Simulation summary

wurtzite AlN in P63mc, Ga on Al's site next to interstitial N, charge +1, spin 1, about Cs symmetry, nucleus: N with 1 N at 1.27 Å and 2 Al at 1.88 Å, part of the defect, 1.27 Å from the atom with the most spin by HSE06 => isotropic ¹⁴N hyperfine coupling a 10.0 MHz, axial ¹⁴N hyperfine coupling b (A∥ = a + 2b) 12.1 MHz, quadrupole coupling eQVzz/h of ¹⁴N -1.46 MHz, field-gradient asymmetry η 0.29, net spin on the atom (in its Voronoi cell) 0.782 electrons, net s spin on the atom (in its PAW sphere) 0.017 electrons